Simulation summary

## diamond cubic elemental silicon (Fd-3m, cubic), Os_i defect, charge 0, spin 1, about Td symmetry, nucleus: Si with 4 Si at 2.35 to 2.36 Å, 4.51 Å from the atom with the most spin, mean of 12 alike
HSE06 hybrid DFT results
remark: the isotropic part lacks core polarization
²⁹Si Fermi contact term: -11.9 MHz
anisotropic part b of the silicon-29 hyperfine interaction (where A∥ = a + 2b): -0.85 MHz

## an isolated pair of neutral Mn and Tc atoms, lowest electronic state found, relative to the separate atoms
scalar-relativistic MP2 results
remark: not checked against measurements
pair interaction energy at an interatomic distance of 0.3 Å: 7125.0 eV
pair interaction energy at an interatomic distance of 0.35 Å: 4758.4 eV
pair interaction energy at an interatomic distance of 0.4 Å: 3317.2 eV
pair interaction energy at an interatomic distance of 0.45 Å: 2375.3 eV
pair interaction energy at an interatomic distance of 0.5 Å: 1739.2 eV
pair interaction energy at an interatomic distance of 0.6 Å: 975.8 eV

## interstitial oxygen in amorphous InGaZnO4 quenched at 270 K/ps, at a site where it rests at charge 0 as a peroxide ion, with O bonded to In at 2.17 Å, In at 2.23 Å, In at 2.24 Å, and O bonded to Ga at 1.90 Å, In at 2.25 Å
r2SCAN meta-GGA results
remark: a learned potential made the glass; not checked against measurements, and a related check on crystals missed; a single hole may be bound too weakly; one site in one model; a lower form of another sort isn't counted
(-/0) acceptor level below the conduction band: 0.62 eV
(2-/-) double acceptor level below the conduction band: 1.20 eV
(-/0) acceptor level above the valence band: 0.67 eV
(2-/-) double acceptor level above the valence band: 0.09 eV

## OH- and NH-terminated β-Si3N4(0001) (6.0 OH/nm², 6.0 NH/nm²), (2,4-dimethylpentadienyl)(ethylcyclopentadienyl)ruthenium adsorbed, 1.50 nm² surface unit cell, gas-phase pressure of 10 Pa
transition-state theory on HSE06-D3(BJ)//r²SCAN+rVV10 results
remark: not checked against measurements; the slab has a lower form
log10 of the equilibrium site occupancy (fraction of sites) by the intact molecule at 250 °C, neglecting reactions: -4.9

## the gas-phase reaction Ti(C5Me5)(OMe)3 → Ti(C5Me5)H(OMe)2 + HCHO
PBE0-D3(BJ) results
remark: not checked against measurements; the saddle lies below the separated products
single-step enthalpy barrier at 298 K: 217.8 kJ mol⁻¹
entropy of activation at 298 K and 1 bar (one step): -24 J/(mol K)

## 1,3-cyclohexadiene adsorbed on α-cristobalite SiO2(101) with 4.9 single silanols per nm², 0.61 intact molecules per nm²
rev-vdW-DF2//r²SCAN+rVV10 results
remark: the same calculation in r2SCAN+rVV10 missed its lab check
adsorption energy, defined as E(adsorbate/surface) − E(surface) − E(free adsorbate): -0.53 eV

## the gas-phase dissociative ionization e⁻ + Nb(NtBu) → Nb⁺ + NtBu + 2 e⁻
CCSD(T)//ωB97X-D3(BJ) results
remark: not checked against measurements; a large triples correction; an atom's spin-orbit lowering may be too small
reaction threshold energy from thermochemistry at 0 K: 12.30 eV

## vacancy-compensated La-doped Hf0.5Zr0.5O2 (monoclinic, P21/c) with 6.25% La on cation sites and 1.56% vacancies on O sites, epitaxial constraint: polar phase (111), biaxial strain -3%, orientation of lowest energy for this phase, 1 SQS, Hf15Zr15La2O63
DFT-LDA results
remark: not checked against measurements
mean strain-clamped static permittivity, electronic plus ionic: 20.1
low-frequency clamped dielectric constant normal to the film, long axis at about 55° and twofold axis at about 55° to the normal, normal within its acute angle: 21.1
orientationally averaged ε∞: 5.22
lowest principal static dielectric constant at constant strain: 16.1
intermediate principal low-frequency dielectric constant at constant strain, ionic plus electronic: 20.3
greatest principal value of the static relative permittivity tensor at zero strain change: 23.7

## methyl-terminated OSG (SiCOH) with Me/Si = 1.0 (Si22C22O33H66 cell), reaction Si-CH3 + NH3 → Si-NH2 + CH4 of one molecule with one Si-CH3 bond, scission of a representative 1.83 Å bond, with 3 O and 1 C around the attacked silicon and 3 H and 1 Si around the leaving carbon, whose other bonds lie 110°, 111° and 111° from it
r²SCAN+rVV10 results
remark: the glass is a bond-switching model; the molecule splits at another bond first
ZPE correction to the reaction energy (relative to the free gas and the empty glass, by-product removed to the gas phase): -0.01 eV

## amorphous InGaZnO_x (In/Ga/Zn molar ratio 5/1/3), O atom (bonded to 3 In and 1 Ga at 1.97 to 2.40 Å), quenched, defect-free, sample ID 4
r2SCAN meta-GGA results
remark: such values missed their lab check; a learned potential made the glass
NQCC C_Q for ¹⁷O: -2.53 MHz
quadrupolar asymmetry parameter ηQ: 0.59

## Rh(C2H4)2(acac)(a) → Rh(C2H4)2(a) + acac(a) on rhodium(111), acac: acetylacetonate
harmonic transition-state theory on rev-vdW-DF2 results
remark: this method missed its lab check on barriers; it probably has a faster way to split
log10 kf(200 °C) in s⁻¹: 9.1
log10 kf(300 °C) in s⁻¹: 9.9
log10 kf(400 °C) in s⁻¹: 10.5
300 °C reverse rate constant per site at unit coverages, log10(k/s⁻¹): 7.8
log10 of the reaction probability per gas-surface collision at 300 °C: 0.0

## bixbyite In2O3 (Ia-3), interstitial Si, with the pure elements as reservoirs
r²SCAN with HSE06 band edges results
remark: a lower state may be missing; an unsure finite-size correction; not checked against measurements
energy of defect formation with the Fermi level at the gap centre: -4.58 eV
stable charge state q at midgap EF: 4 e

## zirconium(IV) oxide (P4_2/nmc, tetragonal), As_O defect
G₀W₀@r²SCAN + r²SCAN relaxation energies results
remark: the host's gap may be too narrow; not converged with the cell's size; not checked against measurements
(-/+) transition level above the valence band: 3.74 eV

## polar orthorhombic ZrO2 (space group Pca2_1) with 6.25% of the cations replaced by In and 6.25% by Ta, stress-free, Zr28In2Ta2O64 SQS supercell, one configuration
HSE06 hybrid DFT results
remark: not checked against measurements
Hill-averaged bulk modulus: 197 GPa
modulus of rigidity (Hill average): 104 GPa

## gas-phase dissociation SiMe2(NHtBu)⁺ → SiMe2 + NHtBu⁺ (rearranged)
ωB97M-V//ωB97X-D3(BJ) results
remark: not checked against measurements
dissociation energy at 0 K: 2.69 eV

## gas-phase dissociation Si(OMe)3(OPh) → Si(OMe)2(OPh) + OCH3
r²SCAN-D4//ωB97X-D3(BJ) results
remark: not checked against measurements
bond dissociation energy at 0 K: 4.97 eV

## a bilayer of H-MoSTe (S-Mo-Te from the bottom) on MoSe2 sliding from AbA BaB to AbA CbC stacking, sites lettered from the bottom, anions in capitals, strained to a common lattice
r²SCAN+rVV10 results
remark: not checked against measurements
lattice constant: 3.325 Å
in-plane biaxial strain of the MoSe2 layer: 0.69 %
biaxial strain of the H-MoSTe (S-Mo-Te from the bottom) layer: -0.73 %
magnitude of the electrostatic potential step across a lone H-MoSTe layer on this lattice: 1.536 V
change in electrostatic potential difference across the slab (vacuum above minus vacuum below): -39.9 mV
switchable P_2D (half the absolute change in vertical dipole per area): 0.176 pC/m

## pristine Mo(110), (diisopropylamino)silane adsorbed on a full inhibitor layer of aniline (bound by aniline → C6H6N* + ½ H2; 2.6 per nm²), lateral cell area: 1.54 nm²
r²SCAN+rVV10 results
shortest Si–H distance between the molecule and an inhibitor (Si in the molecule, H in the inhibitor): 2.96 Å
Δz of the precursor's Si from the undisturbed layer's top heavy atom, positive above it: 3.2 Å
net QTAIM (Bader) charge of the adsorbed species: 0.00 e

## 0.25 ML O(fcc)/Ir(111)-(2×2), Cl atom (bonded to Ir of the surface) of reacted SiH2Cl2 (split into ClHSi (on Ir and O), OH (with O from the slab, with no bond to the surface) and Cl (on Ir)), adsorbed at a surface density of 0.98 × 10¹⁴ per cm²
r²SCAN on r²SCAN+rVV10 geometries results
remark: other products may be lower
Bader effective charge of chlorine in the ground state: -0.45 e
Cl Bader charge (core-hole state, incl. hole charge): 0.03 e
number of electrons gained by the adsorbate on core-hole formation from Bader analysis, which overestimates the charge transfer: 0.60

## the gas-phase reaction cyclo[C(CH2CH3)(SiI3)CHCHCHCH] → EtCp + SiI3
a collision-limit estimate on ωB97M(2)//PBE0-D3(BJ) with Lindemann falloff results
remark: not checked against measurements
log10 of an upper bound on the rate constant in s⁻¹ at 300 °C, in 100 Pa of N2: -5.0

## wurtzite gallium mononitride (P6_3mc, hexagonal), Na_Ga defect, charge +1, spin 3/2, about C3v symmetry, nucleus: N with 3 Ga at 1.94 to 1.96 Å and 1 Na at 2.23 Å, with the most spin, mean of 3 alike
HSE06 hybrid DFT results
principal component of A(¹⁴N) with the smallest absolute value: -3.41 MHz
¹⁴N A-tensor eigenvalue of intermediate magnitude: -3.43 MHz
principal ¹⁴N hyperfine coupling constant of largest magnitude: 31.8 MHz
core-polarization contribution to the ¹⁴N isotropic hyperfine coupling constant: -12.0 MHz

## gas-phase dissociation PtCp(OH) → PtCp + OH
PBE0-D3(BJ)//ωB97X-D3(BJ) results
remark: not checked against measurements
bond dissociation energy at 0 K: 3.69 eV

## wurtzite aluminium nitride (P6_3mc, hexagonal), vacancy-mediated Zr diffusion on the Al sublattice, path: the lowest for long-range travel, charge -2
HSE06 hybrid DFT results
remark: a rival form or path lies close; not checked against measurements
activation volume for migration (positive when the barrier increases with pressure): 2.7 Å3
rate of change of the diffusion barrier with equibiaxial tensile strain in the (001) plane: 92 meV/%
min. dE_m/dε over orientations (uniaxial stress ∥ [100], tensile ε > 0): 18 meV/%
max. dE_m/dε over orientations (uniaxial stress ∥ [100], tensile ε > 0): 43 meV/%

## 4H-carborundum (P6_3mc, hexagonal), B_Si-B_Si associate, lowest-energy configuration for each charge state
DD-r²SCAN results
remark: the pair may not be bound; not checked against measurements
(2-/-) double acceptor level above the valence band: 1.35 eV
pressure derivative of the (-1/-2) level position above the valence-band maximum: -11 meV/GPa
∂(E_CBM − ε(-1/-2))/∂P: 14 meV/GPa

## bimolecular surface step on Al/Ni-terminated NiAl(110) that takes Ni(tmeda)Cl2* + AlCl2* to Ni(tmeda)Cl* + AlCl3*, tmeda: tetramethylethylenediamine
harmonic transition-state theory on rev-vdW-DF2 results
remark: this method missed its lab check on barriers; the saddle is only one stage's, and another may be higher; a lower minimum lies just before the saddle; DFT didn't follow the whole path
base-10 logarithm of the per-site forward rate constant in s⁻¹ at 200 °C and unit coverages: 9.6
base-10 logarithm of the per-site forward rate constant in s⁻¹ at 300 °C and unit coverages: 10.1
base-10 logarithm of the per-site forward rate constant in s⁻¹ at 400 °C and unit coverages: 10.4

## Pca2₁ Hf0.5Zr0.5O2 with 12.5% Gd on cation sites, compensated by vacancies on 3.12% of O sites, (111) film, equibiaxial strain -2%, one SQS realization, cell contents Hf14Zr14Gd4O62
r2SCAN meta-GGA results
remark: not checked against measurements
mean strain-clamped static permittivity, electronic plus ionic: 23.3
low-frequency dielectric constant along the growth direction at constant strain: 24.5
orientationally averaged ε∞: 4.74
static dielectric constant along the long a axis at fixed strain: 20.3
low-frequency dielectric constant along [010], clamped cell: 23.9
static k value along the polar c axis at fixed strain: 25.5

## a-In-Ga-O (cation ratio In:Ga = 1:5), O vacancy (charge +1; the missing O was bonded to 3 Ga; nearest metals Ga at 1.2 Å, Ga at 1.8 Å, Ga at 3.3 Å, Ga at 3.6 Å and Ga at 3.6 Å)
r2SCAN meta-GGA results
remark: not checked against measurements; a learned potential made the glass; this form is never the stable one in HSE06
rms EPR linewidth ΔB_rms (whole pattern, In, Ga and H hyperfine structure): 82.5 mT
standard deviation σ of the entire In, Ga and H hyperfine pattern in ESR after removing the nucleus with the largest contribution: 50.5 mT
normalized participation ratio of the spin density (~180-atom cell): 0.043

## platinum (Fm-3m, cubic), interstitial Cl (Cl_i) diffusion
r²SCAN+rVV10 on rescaled r²SCAN geometries results
remark: not checked against measurements; run without spin, though r2SCAN would give the crystal moments; the small cell strains the interstitial, raising its energy; the small cell strains the saddle, raising its energy
3D migration energy barrier Em without zero-point correction: 1.02 eV
energy barrier to diffusion in 3D with zero-point vibrational energy from r2SCAN: 0.99 eV

## one Ni atom on a free-standing 1H-MoS2 sheet with a MoS3 vacancy complex cut from the top side, three S neighbours of the missing Mo being absent, adatom arriving from the upper side, at its relaxed position
r²SCAN+rVV10 results
atoms-in-molecules (AIM) charge on Ni: 0.29 e
Ni magnetic moment (Hirshfeld): 0.25 Bohr magnetons
N↑ − N↓: 2 Bohr magnetons
r_min(Ni–S): 2.13 Å
r_min(Ni–Mo): 2.74 Å

## 4H-SiC (P63mc) with Ga on 6.25% of the C sites (3.0×10²¹ cm⁻³), periodic array of neutral dopants, site beside 4 Si (hexagonal), at the undoped r2SCAN lattice, site symmetry 3m, no spin-orbit coupling
HSE06 on r²SCAN geometries results
remark: not checked against measurements; another form is close in energy, and other methods may prefer it; the valence band edge is ill-defined
computed mean energy of the second-lowest minority-spin Ga p level in the gap (above the valence band edge): 0.970 eV
computed bottom of the second-lowest minority-spin Ga p level in the gap (above the valence band edge): 0.830 eV
computed top of the second-lowest minority-spin Ga p level in the gap (above the valence band edge): 1.15 eV
filling of the second-lowest minority-spin Ga p level in the gap: 100 %
share on Ga of the second-lowest minority-spin Ga p level in the gap: 36 %

## the gas-phase reaction Ir(C5Me5)(CO)2 + NH3 → Ir(NH2)(CO)2 + C5Me5H
CCSD(T)//PBE0-D3(BJ) results
remark: not checked against measurements; the saddle lies below the separated products; the barrier from the reactants' complex may be much higher
Δ‡H (one step, 298 K, from separated reactants): 137.5 kJ mol⁻¹

## single Mn atom on freestanding monolayer h-BN with a tetravacancy (one N and its three nearest neighbours missing), adsorbed state, 68-atom supercell of the sheet
HSE06+rVV10 on r²SCAN+rVV10 geometries results
HOMO energy relative to the vacuum level on the atom's side: -6.47 eV
LUMO energy relative to the vacuum level on the atom's side: -4.76 eV